Calculated properties

crystal	system	functional	remark	single-point removal energy of neutral H with no geometry optimization [eV]
H/Si(110) with one H atop every surface Si atom	recoil ejection of H from the surface, outward normal impulse on an outermost hydrogen atom bound to 1 surface silicon atom, 1.25 nm² simulation cell at 0 K	r2SCAN+rVV10 on r2SCAN geometries	the same calculation in r2SCAN missed its lab check on differences between elements' cohesive energies	3.50